Calculated properties

We ran r2SCAN+rVV10//rev-vdW-DF2 on the reaction CH3CH(CH3)OH* → CH3CH(CH2)OH* + H* on Ru(0001) precovered with 2.9 CH2CHCH2 per nm² (1.02 nm² cell) (remark: the same calculation in rev-vdW-DF2 missed its lab check on clean surfaces' barriers; it binds differently on the clean surface) and found that its ΔΔE_TS (covered − clean, each vs. gas phase) is 0.44 eV.